Ti5NbO12 (C2/m)
functional: PBEsol
shortest distance from O to its first shell of neighbours: 1.917 Å
longest distance from O to its first shell of neighbours: 1.998 Å

In2GaAlO6 (Cm)
functional: PBEsol
shortest distance from O to its first shell of neighbours: 1.766 Å
longest distance from O to its first shell of neighbours: 1.870 Å

ZrAl2BaO6 (P21/m)
functional: PBEsol
shortest distance from O to its first shell of neighbours: 1.739 Å
longest distance from O to its first shell of neighbours: 1.866 Å

TaY2AsO8 (Cm)
functional: PBE
shortest distance from O to its first shell of neighbours: 1.746 Å
longest distance from O to its first shell of neighbours: 2.345 Å